{"compound": "O-enriched TiN(001)/monoclinic ZrO2(010)/TiN(001) heterostructure (O excess of 5.5 nm⁻²)", "system": "added Mg atom (bonded to 5 O at 1.99 to 2.19 Å; 3.2 Å into the monoclinic ZrO2(010) from the electrode's outer plane) at Mg on Zr's site (3.2 Å into the monoclinic ZrO2(010) from the electrode's outer plane) in a stack", "method": "PBEsol ΔSCF on r2SCAN geometries", "remark": "atoms' shifts narrowly missed their lab check; one small model of the interface; includes a wider rearrangement of the stack; the oxide's binding energies are probably too high", "Mg 2p XPS peak position in binding energy (EF = 0, calibrated to one measured peak) [eV]": 49.72}